DFT results

- Ta4 W3 in P6/mmm: HSE06 (remark: doubtful: it includes the strain energy of another functional's geometry) E_f -0.03 eV/atom
- C4 V4 W1 in I4/m: LDA (remark: doubtful: it includes the strain energy of another functional's geometry) E_f -0.48 eV/atom
- Ba1 F8 Ra3 in Pm-3m: HSE06 E_f -3.94 eV/atom
- S6 Sn1 Zr2 in C2/m: LDA (remark: doubtful: it includes the strain energy of another functional's geometry) E_f -1.24 eV/atom
- Be1 Cd3 S3 Te1 in P3m1: LDA (remark: doubtful: it includes the strain energy of another functional's geometry) E_f -0.53 eV/atom
- Ti4V2CN5 in P3m1: mBEEF (remark: doubtful: it includes the strain energy of another functional's geometry) E_f -1.31 eV/atom
- Ag1 Co2 Ga2 in P-3m1: HSE06 (remark: doubtful) E_f -0.01 eV/atom
- Al1 Nb1 O6 Pb2 in Fm-3m: WC E_f -2.21 eV/atom
- Mg2ZnSSe2 in Cmc21: WC (remark: doubtful: it includes the strain energy of another functional's geometry) E_f -1.09 eV/atom
- ScNb2Pt6Ni3 in C2/m: PBEsol E_f -0.66 eV/atom
- MgLa2Hg3 in P4/mmm: LDA E_f -0.53 eV/atom
- Pb1 S1 Se2 Te1 Zn3 in Cm: PET-MAD-S 1.6 (machine-learned potential) E_f -0.66 eV/atom